{"compound": "Mg3Zn5S5Se3", "space_group": "Pm", "system": "As substituting for Se (site 3 of 3), 1 in 6", "method": "LDA", "remark": "doubtful: the moment doesn't fit the electron count, so bands are partly filled on this k-mesh", "total spin moment per cell [μB]": 0.556, "max. atomic spin moment ms [μB]": 0.274}
{"compound": "scheelite-type VLuO4", "system": "Lu-site Ca, 1 out of 4", "method": "BEEF-vdW", "total spin moment per cell [μB]": 0.999, "max. atomic spin moment ms [μB]": 0.097}
{"compound": "B1 PbSe", "system": "Pb-site Zr, 1 out of 16", "method": "r2SCAN", "remark": "doubtful: the moment doesn't fit the electron count, so bands are partly filled on this k-mesh", "total spin moment per cell [μB]": 1, "max. atomic spin moment ms [μB]": 0.169}
{"compound": "V2NiF12", "space_group": "P-1, No. 2", "system": "neutral vacant vanadium site, periodic cell with 45 atoms", "method": "HSE06", "remark": "doubtful: the run may have ended in a false, metastable or unconverged electronic or spin state", "total spin moment per cell [μB]": 9}
{"compound": "AcHBrI", "space_group": "R3m, No. 160", "system": "Br-site Se, 1 out of 7", "method": "rev-vdW-DF2", "total spin moment per cell [μB]": 0.999, "max. atomic spin moment ms [μB]": 0.375}
{"compound": "NaCrSe2", "space_group": "P-3m1", "system": "neutral Se interstitial, 36-atom cell", "method": "LDA", "total spin moment per cell [μB]": 27, "max. atomic spin moment ms [μB]": 2.981}
{"compound": "Cs2GeF2Cl4", "space_group": "I4/mmm", "system": "Al substituting for Ge, 1 in 4", "method": "TASK", "remark": "doubtful", "total spin moment per cell [μB]": 0.272, "max. atomic spin moment ms [μB]": 0.067}
{"compound": "LaFeO3", "space_group": "Imma", "system": "S substituting for O (5-fold site), 16.7% S", "method": "r2SCAN+rVV10", "total spin moment per cell [μB]": 9.978, "max. atomic spin moment ms [μB]": 3.971}